Simulation summary

| compound | case | method | remark | result |
|---|---|---|---|---|
| SiO<sub>2</sub>(101) (α-cristobalite, 4.9 OCH<sub>3</sub> nm⁻²) | surface O atom (bonded to C and Si, and to Hf of the adsorbate; 0.8 Å below the adsorbate-free surface's top heavy atom) beside intact adsorbed HfCl4, areal coverage of 0.61 per square nanometer | PBEsol ΔSCF on r2SCAN+rVV10 geometries | its lab check passed, but had no case like this | O 1s core-level binding energy (CLBE, from the surface's pre-adsorption vacuum level, aligned to one measured peak) 538.11 eV; O 1s core-level shift with respect to the substrate line 1.24 eV |
| amorphous GeSe | reaction Ge-Se + HF → Ge-F + H-Se of one molecule with one Ge-Se bond, at one 2.37 Å bond picked for a low transition state, with the attacked Ge bonded to 2 Se and 2 Ge, and the leaving Se to 2 Ge at an angle of 113° to the bond, with the molecule beside it, before it reacts | r2SCAN+rVV10 | a learned potential made the glass | distance of the departing selenium atom from the attacked germanium atom 2.41 Å; distance between the attacked Ge and the F of the molecule 3.25 Å; distance d(F–H) between the molecule's F and the H being transferred 0.98 Å; distance between the leaving Se and the transferred H 2.05 Å |
| amorphous As2Se3 | one CO2 molecule, at one cell's bottleneck, centred 1.62 Å from the nearest atom of the undisturbed glass, closest contact O to Se 3.04 Å | r2SCAN+rVV10 | not checked against measurements; a learned potential made the glass | E<sub>TS</sub> − E<sub>gas</sub> for permeation (TS: highest point of the easiest path through the glass, gas: free-gas reference state) 0.36 eV; percolation barrier for diffusion through the glass, measured from the deepest site 0.77 eV; zero-point vibrational energy correction to the permeation barrier height 0.02 eV |
| reaction MoCp2Cl2* → MoCpCl2* + (Cp)* on Mo(110) precovered with 9.1 CO per nm² | lateral cell area: 1.75 nm² | harmonic transition-state theory on optB88-vdW//rev-vdW-DF2 | the same calculation in rev-vdW-DF2 missed its lab check on clean surfaces' barriers; the barrier may be far too high, as the path may not begin at the reactant's lowest pose; any barrier to entering the layer is left out; no saddle, and the path may rise further; may be too fast, as any rise to the separated fragments isn't counted | log10 of the reactive sticking probability at 300 °C, assuming no blocking by the layer 0.0 |